According to DFT (r2SCAN), MoAlSi (P3_212, trigonal) has a shear modulus of 132 GPa, a modulus of elasticity of 322 GPa, a Poisson's ratio (μ) of 0.22, a volumetric mass density of 5.90 g/cc, a hydrostatic bulk modulus of 189 GPa and an A^U of 0.18.

According to DFT (r2SCAN), Sc2TiPd9 (P4/mmm, tetragonal) has a shear modulus of 72.3 GPa, a modulus of elasticity of 190 GPa, a Poisson's ratio (μ) of 0.31, a volumetric mass density of 9.87 g/cc, a hydrostatic bulk modulus of 170 GPa and an A^U of 0.77.

At the r2SCAN+rVV10 level, C10H18CdO9 (C2/c) shows a shear modulus of 8.3 GPa, a modulus of elasticity of 21.4 GPa, a Poisson's ratio (μ) of 0.29, a volumetric mass density of 1.95 g/cc, a hydrostatic bulk modulus of 14.9 GPa and an A^U of 1.2.

According to DFT (r2SCAN), BaTeO4 (P21/c) has a shear modulus of 28.6 GPa, a modulus of elasticity of 73.3 GPa, a Poisson's ratio (μ) of 0.28, a volumetric mass density of 5.37 g/cc, a hydrostatic bulk modulus of 48.3 GPa and an A^U of 1.2.

According to DFT (r2SCAN), GdCo3B2 (P6/mmm, hexagonal) has a shear modulus of 134 GPa, a modulus of elasticity of 330 GPa, a Poisson's ratio (μ) of 0.23, a volumetric mass density of 9.06 g/cc, a hydrostatic bulk modulus of 203 GPa and an A^U of 0.08.

At the DFT (r2SCAN) level, Sc8GaS4 (I4/m, tetragonal) shows a shear modulus of 46.6 GPa, a modulus of elasticity of 118 GPa, a Poisson's ratio (μ) of 0.26, a volumetric mass density of 3.55 g/cc, a hydrostatic bulk modulus of 82.9 GPa and an A^U of 0.42.

According to DFT (r2SCAN), ScZrGa (P6_3/mmc, hexagonal) has a shear modulus of 48.1 GPa, a modulus of elasticity of 123 GPa, a Poisson's ratio (μ) of 0.27, a volumetric mass density of 5.64 g/cc, a hydrostatic bulk modulus of 90.4 GPa and an A^U of 0.45.

According to DFT (r2SCAN), arsenopyrite-type RhP2 (P21/c) has a shear modulus of 119 GPa, a modulus of elasticity of 293 GPa, a Poisson's ratio (μ) of 0.23, a volumetric mass density of 6.04 g/cc, a hydrostatic bulk modulus of 180 GPa and an A^U of 0.53. Measurements on RhP2 (P21/c) find a density of 6.119 g/cm³ (x-ray).

At the r2SCAN+rVV10 level, LaIn2Sb (P4/mmm) shows a shear modulus of 24.5 GPa, a modulus of elasticity of 64.4 GPa, a Poisson's ratio (μ) of 0.31, a volumetric mass density of 7.48 g/cc, a hydrostatic bulk modulus of 56.8 GPa and an A^U of 0.47.

At the DFT (r2SCAN) level, Sc3Mg2Ni2 (Cmmm) shows a shear modulus of 30.0 GPa, a modulus of elasticity of 77.9 GPa, a Poisson's ratio (μ) of 0.30, a volumetric mass density of 3.67 g/cc, a hydrostatic bulk modulus of 63.5 GPa and an A^U of 2.1.

At the DFT (r2SCAN) level, Ta4Nb3Mo (P4/mmm, tetragonal) shows a shear modulus of 50.2 GPa, a modulus of elasticity of 139 GPa, a Poisson's ratio (μ) of 0.38, a volumetric mass density of 12.9 g/cc, a hydrostatic bulk modulus of 199 GPa and an A^U of 0.27.

According to DFT (r2SCAN), SrAlH5 (Pbcm, orthorhombic) has a shear modulus of 26.0 GPa, a modulus of elasticity of 65.3 GPa, a Poisson's ratio (μ) of 0.26, a volumetric mass density of 2.74 g/cc, a hydrostatic bulk modulus of 44.4 GPa and an A^U of 1.3.